## BaZn3ScGaO7 (P63mc, No. 186)
DFT (r2SCAN) results
energy separation ΔE to the next valence band: 0.00 eV

## InF3 (Im-3, No. 204)
DFT (r2SCAN) results
energy separation ΔE to the next valence band: 0.00 eV

## Ba4TeS3 (Cmmm)
r2SCAN+rVV10 results
energy separation ΔE to the next valence band: 0.07 eV

## CsTl2NbF8 (P2/m, No. 10)
DFT (r2SCAN) results
energy separation ΔE to the next valence band: 0.68 eV

## LiBaLaS3 (Pnma, No. 62)
r2SCAN+rVV10 results
energy separation ΔE to the next valence band: 0.00 eV

## CsBSe3 (P21/c, No. 14)
r2SCAN+rVV10 results
energy separation ΔE to the next valence band: 0.10 eV

## K2TeCl6 (P21/c, No. 14)
r2SCAN+rVV10 results
energy separation ΔE to the next valence band: 0.00 eV

## langasite-type Ba3Zn3(TeO6)(PO4)2
DFT (r2SCAN) results
energy separation ΔE to the next valence band: 0.00 eV

## Cs3TbAc2Se6 (C2/m)
r2SCAN+rVV10 results
energy separation ΔE to the next valence band: 0.00 eV

## SrCaMg2Cl8 (P2/m, No. 10)
r2SCAN+rVV10 results
energy separation ΔE to the next valence band: 0.00 eV

## Li2Ca3Cl8 (Cmce, No. 64)
r2SCAN+rVV10 results
energy separation ΔE to the next valence band: 0.00 eV

## Fr3(B12H12)Cl (R-3m, No. 166)
DFT (r2SCAN) results
energy separation ΔE to the next valence band: 0.00 eV

## TeSe2 (P21/c, No. 14)
r2SCAN+rVV10 results
energy separation ΔE to the next valence band: 0.00 eV

## Rb4MgCl6 (R-3c, No. 167)
r2SCAN+rVV10 results
energy separation ΔE to the next valence band: 0.00 eV

## TiPtSi (F-43m, No. 216)
DFT (r2SCAN) results
energy separation ΔE to the next valence band: 0.00 eV

## H5IO6 (P21/c, No. 14)
r2SCAN+rVV10 results
energy separation ΔE to the next valence band: 0.00 eV

## YCo(CN)6 (P63/mmc, No. 194)
DFT (r2SCAN) results
energy separation ΔE to the next valence band: 0.00 eV

## Ca2SeI2 (R-3m)
r2SCAN+rVV10 results
energy separation ΔE to the next valence band: 0.00 eV

## C3H7N2NaO5 (P212121, No. 19)
r2SCAN+rVV10 results
energy separation ΔE to the next valence band: 0.00 eV

## NH4BF4 (Pnma)
r2SCAN+rVV10 results
energy separation ΔE to the next valence band: 0.00 eV

## Ga2Te3 (I41md, No. 109)
r2SCAN+rVV10 results
energy separation ΔE to the next valence band: 0.00 eV

## CsRbAuI (R3m, No. 160)
r2SCAN+rVV10 results
energy separation ΔE to the next valence band: 0.53 eV

## Na3Nd2HoSe6 (C2/m, No. 12)
r2SCAN+rVV10 results
energy separation ΔE to the next valence band: 0.00 eV

## Lu2CI2 (R-3m, No. 166)
r2SCAN+rVV10 results
energy separation ΔE to the next valence band: 0.00 eV